Computed values

Crystal & Space group & Case & Theory & Result \\
\hline
Ni2Al3 & No. 164 & interstitial I diffusion, at rest I takes a site of Al and pushes that atom out, at the highest saddle for diffusion along [001], I next to 6 Ni and 7 Al, host Al displaced off the lattice sites & r²SCAN & shortest iodine-nickel distance 2.46 Å; shortest iodine-aluminum distance 2.93 Å; d(I–V_Al) with the vacancy at the nearest ideal Al site 0.15 Å \\
Ni3Si & No. 221 & I trapped at a vacancy of Si, I next to 12 Ni & r²SCAN & shortest iodine-nickel distance 2.55 Å; d(I–V_Si) with the vacancy at the nearest ideal Si site 0.00 Å \\